1. Hf2Ta2C3N(001) slab in P4/mmm: DFT (r2SCAN) surface energy σ 1.71 J m-2
2. BeGa2GeAs4(103) slab in I-42m: r²SCAN+rVV10 surface energy σ 1.08 J m-2
3. Mn5FeCo6(110) slab in Cmmm: DFT (r2SCAN) surface energy σ 2.46 J m-2
4. NaZr2N3(011) slab in Immm: DFT-PBEsol surface energy σ 1.10 J m-2
5. Ta9C2N7(01-15) slab in R-3m: DFT (r2SCAN) surface energy σ 2.78 J m-2
6. CsThIr4Si4 in P4/mmm, (001) surface: r²SCAN+rVV10 surface energy σ 0.51 J m-2
7. 2H-silver(10-10) slab: DFT (r2SCAN) surface energy σ 0.95 J m-2; vs measured: Ag (Fm-3m): mean surface energy 1.14 J/m² (crystal-vapor)
8. CoGaB(010) slab in Cmcm, treated as non-magnetic: DFT (r2SCAN) surface energy σ 0.47 J m-2
9. Bi11MnO11(SO3)6F in P1, (10-1) surface: DFT (r2SCAN) (remark: perhaps lowered by a distortion) surface energy σ 0.33 J m-2
10. Mg2CdTeSe2(010) slab in Cmc2_1: r²SCAN+rVV10 surface energy σ 0.50 J m-2
11. MgHg3Se4(100) slab in P-43m: r²SCAN+rVV10 (remark: may be polar) surface energy σ 1.34 J m-2
12. Ti3V5Co8Cu3Si8(100) slab in Pmm2, treated as non-magnetic: DFT (r2SCAN) (remark: may be polar) surface energy σ 2.41 J m-2